Simulation summary

With HSE06, we obtain for Al$_{In}$ in orthorhombic Y$_2$ScInN$_4$ in Pmm2, no. 25 (1 of 4 replaced) a theoretical maximum gap around the Fermi energy of 1.754 eV and a theoretical energy of the lowest unoccupied state relative to the highest occupied state of 1.754 eV.

With DD-PBE0, we obtain for As$_{Te}$ (next to 4 Cd) in monoclinic PbCd$_3$Se$_2$Te$_2$ in Cm, no. 8 (1 of 8 replaced) (remark: doubtful: the k-mesh, or the interpolation on it, may be too coarse) a theoretical maximum gap around the Fermi energy of 1.177 eV.

Calculations on S$_{N}$ in pyrite-type GeN$_2$ (1 of 16 replaced) with HSE06 yield a theoretical maximum gap around the Fermi energy of 2.570 eV and a theoretical energy of the lowest unoccupied state relative to the highest occupied state of 0.000 eV.

Calculations on a neutral Te interstitial in Cd3ZnSTe3 in R3m (32-atom cell) with HSE06 yield a theoretical maximum gap around the Fermi energy of 1.409 eV and a theoretical energy of the lowest unoccupied state relative to the highest occupied state of 1.409 eV.